Relaxed structures from a DFT study of Mg on Hf's site near the interface of amorphous HfO2 on amorphous SiO2

They can include metastable forms and reference structures, such as a clean host or a free molecule. Learned potentials proposed many of the starting structures, and made any amorphous part.

A periodic cell (Hf39MgO150Si35, charge -2), relaxed in HSE06:
225
Lattice="11 0 0 0 11 0 0 0 24.3671" pbc="T T T"
O 6.999 3.649 0.017
Si 8.046 2.414 0.178
Hf 7.897 7.382 0.169
O 1.132 3.455 0.526
O 0.706 8.994 0.481
O 7.164 1.281 0.985
Hf 4.211 7.603 0.961
O 9.334 2.896 1.056
Hf 10.609 4.785 1.166
O 6.147 8 1.242
O 2.074 0.275 1.468
O 8.667 5.846 1.474
O 8.895 8.628 1.459
Hf 7.392 10.13 1.529
Hf 0.137 10.638 1.476
O 4.24 1.161 1.724
Hf 2.468 2.318 1.946
O 9.187 0.126 1.992
O 0.655 5.995 2.329
O 3.159 8.917 2.328
O 3.399 6.543 2.514
O 4.319 3.456 2.599
Hf 5.787 2.002 2.74
O 0.263 1.473 2.829
O 5.852 10.829 2.804
Hf 9.302 1.935 3.041
O 7.463 3.109 2.963
O 0.252 9.163 2.975
Hf 3.716 10.668 3.036
O 9.865 4.208 3.206
Hf 7.947 5.045 3.224
O 1.622 3.588 3.342
Hf 1.728 7.714 3.376
Hf 9.405 8.363 3.408
O 7.602 9.278 3.423
O 6.037 5.596 3.649
Hf 4.066 5.123 3.745
O 2.735 1.23 3.835
O 8.17 0.695 4.287
Hf 0.442 5.033 4.319
O 8.35 6.767 4.36
O 10.885 7.097 4.416
O 5.515 1.541 4.692
O 2.235 5.978 4.692
O 4.442 10.034 4.838
Hf 6.494 10.256 4.789
Hf 1.209 2.027 4.859
O 10.036 2.371 5.068
O 2.185 8.695 5.082
O 9.505 9.131 5.32
O 3.974 3.874 5.386
O 7.657 4.484 5.435
O 0.324 0.237 5.45
O 6.127 8.303 5.461
O 4.525 6.342 5.577
Hf 6.584 6.37 5.628
O 1.31 3.859 5.802
Hf 9.255 0.318 5.955
O 10.211 5.28 6.03
Hf 4.064 8.401 6.123
Hf 9.836 7.284 6.206
Hf 4.486 2.15 6.326
O 2.48 1.608 6.529
Hf 9.086 3.602 6.483
Hf 2.781 5.106 6.626
O 7.343 10.635 6.598
Hf 0.989 9.878 6.722
O 8.443 1.79 7.083
O 8.056 6.797 7.079
O 0.447 7.945 7.214
O 2.851 9.669 7.374
O 4.931 0.463 7.464
O 3.202 6.96 7.51
O 5.959 2.796 7.605
O 9.963 10.243 7.575
O 5.097 8.684 7.885
O 0.072 2.95 8.02
O 3.448 3.592 7.955
O 1.286 5.463 8.058
O 5.824 5.69 8.133
Hf 6.841 0.9 8.158
O 1.044 0.219 8.367
Hf 1.832 2.053 8.43
O 8.861 4.199 8.409
Hf 1.701 7.377 8.825
Hf 7.803 5.933 8.93
Hf 4.056 10.282 8.941
Hf 5.139 3.927 9.227
Hf 10.865 4.544 9.207
O 9.78 6.386 9.345
Hf 4.921 7.303 9.309
O 3.369 1.198 9.502
O 6.15 10.376 9.541
Hf 10.305 10.614 9.508
O 8.473 1.002 9.567
O 3.225 8.449 9.689
O 0.466 8.85 9.7
O 6.957 7.498 9.817
O 3.816 5.73 9.948
O 5.991 2.107 10.054
O 6.945 4.494 10.159
O 1.442 3.508 10.275
Hf 8.023 2.758 10.523
O 1.1 6.231 10.528
O 9.105 9.203 10.563
O 0.075 0.915 10.759
O 9.869 3.586 10.848
Hf 10.411 7.59 10.932
Hf 7.117 9.297 10.918
O 4.043 3.574 11.013
O 5.185 8.287 11.296
O 3.95 10.53 11.269
Hf 4.264 1.608 11.37
Hf 2.614 4.994 11.41
Hf 0.33 2.517 11.793
O 9.02 6.584 12.031
Si 4.234 9.249 12.199
O 7.341 10.776 12.174
O 2.429 1.819 12.331
O 7.937 2.291 12.399
O 0.359 7.928 12.61
O 5.488 1.514 12.91
Si 7.039 1.094 13.035
O 0.991 4.252 12.952
O 3.477 5.833 13.001
O 7.3 8.181 13.031
O 2.981 8.631 13.021
Si 8.431 7.053 13.425
O 5.22 9.701 13.44
O 0.312 1.752 13.659
Si 1.856 1.351 13.797
O 2.019 10.788 14.005
Si 0.087 7.595 14.144
Si 6.174 8.631 14.159
O 9.612 4.118 14.292
O 7.734 5.888 14.296
Si 4.321 6.005 14.349
Si 0.214 4.519 14.379
O 5.358 7.268 14.396
O 9.496 7.815 14.393
Si 2.369 9.287 14.382
O 7.479 0.841 14.577
O 5.082 4.589 14.603
O 0.414 6.097 14.608
O 2.741 2.123 14.89
O 1.056 8.572 14.979
Si 8.415 4.734 15.208
O 7.026 9.337 15.347
O 3.448 9.287 15.588
O 3.464 6.259 15.722
O 0.693 3.838 15.765
O 7.213 3.792 15.794
Si 7.634 10.809 15.785
Si 5.592 3.899 15.977
O 4.898 2.459 16.274
Si 3.353 1.988 16.371
O 9.159 10.861 16.362
O 9.186 5.372 16.475
O 3.075 0.502 16.907
O 0.247 1.44 16.855
O 6.756 0.279 17.053
Si 0.852 2.947 17.091
Si 3.352 9.934 17.062
O 5.061 4.828 17.214
Si 4.191 6.207 17.174
O 2.452 2.907 17.359
O 5.283 7.376 17.408
Si 9.961 0.689 17.511
O 4.721 9.858 17.84
Si 8.92 5.747 18.014
O 2.328 9.069 17.959
O 7.57 6.556 18.114
O 9.089 1.876 18.22
Si 6.151 10.386 18.236
O 3.085 6.482 18.317
O 0.118 3.505 18.431
O 7.016 9.047 18.516
O 10.129 6.633 18.573
Si 6.419 7.541 18.551
O 10.379 10.715 18.73
O 8.694 4.397 18.857
Si 2.59 7.871 19.033
Si 9.663 3.141 19.07
O 6.001 0.253 19.561
O 1.221 7.553 19.744
Si 10.668 7.286 19.945
O 5.893 7.141 20.023
O 3.644 8.388 20.153
Si 9.913 10.293 20.233
O 9.937 8.689 20.274
O 8.406 10.768 20.546
O 9.683 2.867 20.673
Si 7.001 0.518 20.784
O 7.213 2.105 20.816
Si 4.741 7.616 21.072
O 10.431 6.263 21.168
O 10.89 10.994 21.311
Si 8.371 2.865 21.637
O 3.981 6.363 21.723
O 7.806 4.326 21.987
O 6.279 0.057 22.132
O 5.442 8.579 22.16
O 1.151 2.029 22.495
O 5.171 4.233 22.594
O 0.856 7.834 22.566
Si 0.591 0.496 22.681
O 2.53 4.348 22.71
Si 10.581 6.813 22.703
Si 3.906 5.225 22.881
O 1.872 10.432 22.927
O 8.587 2.065 23.04
Si 6.655 4.612 23.11
O 9.247 7.564 23.126
Si 5.994 9.793 23.097
Si 1.94 3.059 23.489
O 6.739 6.133 23.522
Si 1.611 8.865 23.556
O 10.789 5.606 23.765
O 3.083 8.38 23.896
O 7.387 9.419 23.868
O 10.731 0.416 24.012
O 3.103 2.22 24.209
Mg 3.433 0.289 24.296
O 4.035 5.868 24.34
O 5.008 10.206 24.275

A periodic cell (Hf79MgO300Si70), relaxed in HSE06:
450
Lattice="11 11 0 -11 11 0 0 0 24.3671" pbc="T T T"
O -4.072 14.558 0.029
O 7.051 14.692 0.101
Hf -3.109 18.334 0.148
Hf -2.923 7.322 0.16
Hf -7.618 10.784 0.201
Si -3.019 13.326 0.156
Si 7.992 13.379 0.225
O 0.635 8.863 0.36
O 1.068 14.304 0.45
O 1.238 3.268 0.563
O 0.968 19.714 0.838
Hf 4.209 7.481 0.867
Hf -6.618 7.614 0.878
O -3.88 12.188 0.989
O 7.006 12.306 1.03
O -1.726 13.812 1.039
O -1.683 2.788 1.1
Hf -0.472 15.66 1.097
Hf -0.388 4.614 1.163
O -4.711 8.026 1.241
O 6.103 8.016 1.197
O -9.261 11.325 1.316
Hf 7.053 10.084 1.409
Hf 0.049 10.457 1.42
O -2.342 16.779 1.446
O -2.23 19.66 1.448
O -2.258 5.789 1.51
O -1.996 8.618 1.454
Hf -3.656 10.016 1.526
Hf -0.134 21.594 1.512
O 2.161 11.005 1.594
O -7.443 9.337 1.796
O -6.922 11.914 1.837
O 4.108 13.739 1.84
Hf 2.049 13.053 1.894
O -1.847 11.048 1.988
O 8.964 11.124 2.006
Hf -8.629 13.173 2.046
O 3.195 8.728 2.178
O 0.666 16.902 2.208
O 0.666 5.843 2.301
O 3.42 6.353 2.397
O 3.445 17.793 2.454
O -6.776 14.321 2.568
O 4.748 14.748 2.632
O 5.333 10.914 2.681
O 0.225 12.344 2.683
Hf -5.276 12.896 2.728
Hf 5.807 12.968 2.808
O 0.119 1.293 2.902
O 0.322 9.061 2.929
O -5.139 10.759 2.93
Hf -1.748 12.857 3.021
O -3.578 14.013 2.97
O 7.44 14.082 3.046
Hf 1.479 18.757 3.027
O 0.028 20.253 3.036
Hf -1.774 1.886 3.118
Hf 1.771 7.513 3.21
O -1.148 15.139 3.17
Hf -3.063 15.964 3.226
O -1.154 4.125 3.25
Hf -3.041 5.039 3.285
O 7.302 9.379 3.33
O 1.546 14.472 3.301
O 1.503 3.412 3.4
Hf -1.55 8.319 3.431
O -3.38 9.162 3.387
Hf 3.385 10.293 3.403
Hf -1.864 19.477 3.421
Hf -7.289 10.452 3.456
O -4.97 16.526 3.628
Hf 4.088 5.029 3.724
O -4.927 5.68 3.732
O 2.71 12.169 3.806
Hf 4.068 16.38 3.804
O -8.416 12.048 3.886
Hf 0.448 16.038 4.221
Hf 0.42 4.962 4.346
O -8.32 8.808 4.325
O -2.81 11.625 4.308
O 8.073 11.68 4.35
O -2.721 17.795 4.274
O -0.144 18.162 4.261
O -2.564 6.725 4.402
O -0.037 7.066 4.41
O 2.251 5.913 4.622
O 2.197 17.047 4.596
O 2.554 8.725 4.655
O -5.569 12.648 4.668
Hf -4.351 10.14 4.849
O 5.561 12.587 4.759
Hf 6.432 10.344 4.883
Hf 1.245 13.029 4.935
Hf 1.146 1.942 4.988
O -0.929 13.305 5.04
O 4.453 10.197 5.113
O -0.991 2.293 5.159
O -6.362 10.179 5.191
O -1.539 9.137 5.323
O 3.91 14.918 5.288
O -1.743 20.168 5.34
O -7.078 14.852 5.384
O -3.283 15.499 5.396
O -3.311 4.481 5.497
O -4.858 8.227 5.479
O 6.086 8.309 5.455
O 4.53 6.305 5.573
O 0.375 11.212 5.573
O 4.499 17.348 5.595
Hf -4.413 17.368 5.614
O -10.717 11.155 5.695
O 1.284 14.901 5.747
O 1.308 3.834 5.829
Hf -4.393 6.297 5.769
O -0.773 16.339 5.898
Hf 9.17 11.306 6.043
Hf -1.737 11.367 6.001
O -0.772 5.274 6.052
Hf -6.914 8.418 6.136
Hf 4.087 8.39 6.15
Hf -1.141 18.326 6.123
Hf -1.105 7.285 6.199
Hf 4.486 13.247 6.343
Hf -6.519 13.167 6.361
Hf -1.836 14.638 6.482
Hf -1.873 3.596 6.593
Hf 2.785 5.136 6.609
O -8.551 12.613 6.622
O 2.468 12.685 6.578
Hf 2.726 16.155 6.588
O -3.632 10.673 6.66
O 7.253 10.672 6.674
O -2.913 17.829 7.018
O -2.88 6.854 7.099
Hf 0.87 10.067 7.097
O 8.376 12.82 7.14
O -2.561 12.862 7.079
O 0.448 19.057 7.095
O 0.5 8.034 7.156
Hf 0.809 21.096 7.259
O -8.233 9.71 7.354
O 2.794 9.71 7.375
O 3.125 18.027 7.418
O 3.193 6.999 7.481
O -6.063 11.525 7.536
O 4.886 11.585 7.523
O -5.05 13.852 7.609
O 5.93 13.911 7.609
O -1.112 10.368 7.701
O 9.792 10.371 7.769
O -5.927 8.731 7.879
O 5.08 8.763 7.905
O 3.436 14.7 7.925
O 0.023 3.048 8.022
O 3.455 3.666 7.966
O 1.288 5.504 8.044
O -5.123 5.801 8.048
O 0.067 14.048 7.977
O 1.241 16.523 7.999
O -5.155 16.766 8.117
Hf -4.165 11.969 8.203
Hf 6.771 12.001 8.239
O -2.113 15.316 8.35
Hf 1.853 2.247 8.504
O -2.177 4.255 8.489
Hf 1.853 13.221 8.497
O 0.973 11.413 8.605
O -10.104 11.473 8.718
Hf 1.696 7.421 8.811
Hf 1.673 18.431 8.773
Hf -3.184 17.029 8.904
Hf -3.173 6.045 8.96
Hf -6.945 10.34 8.955
Hf 4.036 10.337 8.956
Hf -0.147 4.633 9.247
Hf -5.844 14.999 9.249
Hf 5.13 15.02 9.249
Hf -0.161 15.625 9.215
O -1.186 6.482 9.309
Hf -6.071 7.374 9.344
Hf 4.924 7.36 9.322
O -1.19 17.488 9.28
O -7.648 12.262 9.506
O 3.361 12.283 9.517
O 0.436 8.932 9.627
O -4.867 10.427 9.573
O 6.112 10.461 9.581
O -2.537 12.095 9.611
O 8.441 12.146 9.645
O 0.431 19.947 9.553
O -7.794 8.476 9.656
O 3.203 8.485 9.677
Hf -0.819 10.757 9.681
Hf 10.092 10.832 9.744
O -4.047 7.596 9.823
O 6.96 7.594 9.787
O 3.848 16.773 9.915
O 3.838 5.777 9.954
O 5.984 13.22 10.05
O -5.008 13.183 10.072
O -4.03 15.574 10.141
O -4.113 4.641 10.186
O 1.413 3.539 10.282
O 1.414 14.547 10.267
O 1.103 6.275 10.514
O 1.112 17.279 10.47
O -1.911 9.274 10.643
O 9.083 9.275 10.648
Hf -3.011 13.839 10.61
Hf 7.994 13.926 10.58
O -1.151 14.665 10.847
O -1.139 3.709 10.896
Hf -0.567 7.67 10.932
Hf -0.584 18.676 10.883
Hf 7.068 9.345 10.974
Hf -3.912 9.357 10.992
O -0.097 11.933 11.039
O -6.972 14.629 11.016
O 4.005 14.64 11.017
O -0.174 0.915 11.166
O -5.854 8.335 11.297
O 5.147 8.335 11.277
O -7.066 10.581 11.259
O 3.909 10.58 11.268
Hf -6.777 12.662 11.402
Hf 4.21 12.667 11.401
Hf 2.614 16.079 11.435
Hf 2.629 5.062 11.456
Hf 0.294 2.63 11.898
Hf 0.303 13.62 11.874
O -2.011 17.624 11.876
O -2.005 6.657 11.952
O 7.359 10.879 12.144
Si -6.798 9.304 12.211
Si 4.203 9.297 12.202
O -3.655 10.877 12.185
O -8.609 12.894 12.35
O 2.389 12.884 12.356
O 7.869 13.427 12.432
O -3.117 13.401 12.477
O 0.381 7.919 12.61
O 0.372 18.845 12.569
O 5.459 12.55 12.902
O -5.547 12.557 12.926
O 1.044 4.362 12.975
O 3.509 5.884 13.025
O -3.724 8.216 13.011
O 7.283 8.193 12.952
O -8.076 8.713 12.994
O 2.963 8.687 13.034
Si 7.022 12.173 13.034
O 1.013 15.351 12.981
O 3.496 16.921 12.992
Si -3.99 12.166 13.086
Si -2.599 18.025 13.296
Si -2.579 7.081 13.373
O -5.783 9.735 13.431
O 5.243 9.728 13.403
O 0.338 1.952 13.785
Si -9.149 12.438 13.844
Si 1.838 12.404 13.84
O 0.32 12.905 13.751
O 1.931 10.829 13.969
O -9.076 10.863 13.965
Si 6.197 8.652 14.127
O -3.3 16.826 14.112
Si 0.06 18.587 14.119
O -3.254 5.893 14.223
Si 0.082 7.621 14.155
Si -4.823 8.677 14.174
O -1.344 4.162 14.258
O -1.517 7.837 14.342
Si -8.728 9.363 14.344
O -1.544 18.757 14.286
Si 0.252 4.566 14.425
Si 4.356 6.03 14.383
O -5.639 7.322 14.44
O 5.397 7.292 14.385
Si 2.326 9.348 14.386
O -1.349 15.18 14.358
Si 0.252 15.566 14.45
Si 4.323 17.059 14.367
O -3.542 11.892 14.614
O 7.482 11.894 14.557
O -5.929 15.591 14.632
O 5.079 15.637 14.585
O 0.425 6.146 14.663
O 0.449 17.143 14.688
O -8.195 13.137 14.918
O 2.788 13.093 14.924
O 0.944 19.662 14.917
O 1.021 8.627 14.983
Si -2.57 4.756 15.159
Si -2.621 15.797 15.173
O -3.932 9.381 15.327
O 7.086 9.356 15.274
O -7.652 9.332 15.537
O 3.412 9.367 15.58
O -3.775 3.824 15.742
Si 7.645 10.836 15.741
O 3.447 17.285 15.73
O 0.716 3.895 15.817
O 3.549 6.324 15.772
Si -3.271 10.831 15.779
O -3.777 14.811 15.771
O 0.731 14.875 15.83
Si 5.61 14.933 15.948
Si -5.396 14.883 15.996
O -1.709 10.884 16.247
O 4.967 13.475 16.235
O 9.16 10.901 16.331
O -6.066 13.433 16.308
O -1.814 5.373 16.443
Si -7.624 12.995 16.419
Si 3.435 13 16.397
O -2.003 16.616 16.42
O 0.255 1.47 16.858
O 0.373 12.423 16.861
Si -7.632 9.952 17.021
O 6.709 11.256 16.978
O -7.951 11.518 16.957
O 3.214 11.535 17.004
Si 0.868 2.969 17.126
Si 3.374 9.949 17.084
O -4.026 11.255 17.133
Si 0.941 13.943 17.128
Si 4.316 6.227 17.206
O -5.926 15.786 17.248
O 5.048 15.831 17.195
Si 4.139 17.184 17.198
O 2.469 2.928 17.388
O 5.544 7.265 17.389
O 2.543 13.941 17.368
O -5.801 7.362 17.512
Si -0.926 11.643 17.461
Si 9.973 11.696 17.492
O -6.157 9.878 17.557
O 4.758 9.706 17.817
Si -2.115 5.713 17.983
O -3.487 6.494 18.049
O -8.568 9.075 17.992
O 2.322 9.125 17.988
Si -2.009 16.765 18.018
Si -4.802 10.345 18.193
Si 6.152 10.365 18.181
O -1.789 12.798 18.228
O 9.099 12.853 18.245
O 3.24 6.591 18.349
O 3.011 17.438 18.334
O 0.124 3.495 18.476
O -0.931 6.627 18.546
O 7.077 9.086 18.531
O 0.22 14.445 18.493
O -0.668 17.517 18.503
Si -4.6 7.473 18.584
Si 6.523 7.566 18.642
O -4.021 8.981 18.58
O -0.549 10.589 18.639
O -3.222 17.622 18.553
O 10.388 10.671 18.675
O -2.22 15.324 18.696
O -2.311 4.372 18.849
Si 2.59 7.915 19.045
Si -1.34 3.122 19.094
Si -1.267 14.095 19.055
Si 2.629 18.863 19.054
O -5.077 11.22 19.505
O 5.994 11.308 19.456
O 1.205 7.49 19.668
O 1.259 18.668 19.828
Si -0.34 7.227 19.909
Si -0.282 18.259 19.882
O -5.041 7.028 20.081
O 5.83 7.25 20.064
Si -1.098 10.226 20.126
Si 9.88 10.214 20.148
O -7.264 8.328 20.156
O -1.134 19.605 20.17
O 3.537 8.433 20.263
O -1.053 8.628 20.301
O -2.61 10.74 20.313
O 8.405 10.769 20.483
Si -3.989 11.491 20.648
O -1.346 2.831 20.702
Si 6.984 11.497 20.698
O -1.342 13.888 20.672
O -3.796 13.075 20.765
O 7.175 13.079 20.866
O -0.527 6.152 21.109
Si -6.215 7.514 21.088
Si 4.638 7.585 21.098
O -0.518 17.233 21.114
O -0.231 10.973 21.267
O -0.115 21.824 21.268
O 3.903 6.241 21.619
Si -2.66 13.837 21.617
Si -2.651 2.824 21.672
O 3.97 17.272 21.718
O -3.158 4.305 22.048
O -4.594 10.941 22.023
O 6.228 10.915 21.982
O -3.234 15.288 22.021
O -5.526 8.467 22.223
O 5.292 8.469 22.303
O 1.16 12.926 22.375
O 0.967 1.819 22.642
O 1.05 7.497 22.59
Si 0.555 11.418 22.594
O -5.86 15.168 22.584
O 2.536 4.062 22.672
Si -0.311 6.575 22.665
Si -10.595 11.287 22.713
O 5.234 15.209 22.669
Si -0.45 17.649 22.674
Si 3.817 5.095 22.774
O 1.762 10.266 22.774
O 2.646 15.125 22.797
O 0.876 18.62 22.775
Si 3.925 16.141 22.89
Si -4.801 9.699 22.996
Si 5.996 9.739 23.036
O -2.467 13.006 23.018
O -1.571 7.422 23.143
O -9.291 10.267 23.088
O 8.522 13.013 23.09
Si -4.395 15.55 23.135
O -1.743 18.452 23.128
Si -4.291 4.621 23.171
Si 1.963 2.788 23.494
Si 1.586 8.73 23.469
Si 1.959 13.828 23.47
O -4.227 6.149 23.586
O -4.342 17.06 23.621
O -0.201 5.34 23.72
O -0.314 16.384 23.668
Si 1.589 19.679 23.712
O -7.8 8.578 23.835
O -3.447 9.315 23.799
O 7.388 9.336 23.78
O 3.121 8.581 23.924
O 10.442 10.989 23.941
O -0.184 11.393 24.012
O -7.867 12.828 24.086
O 3.829 5.835 24.19
O -5.707 10.247 24.228
Mg 3.28 10.778 24.236
O 5.188 10.325 24.312
O 2.901 12.768 24.262
O 3.977 16.91 24.297
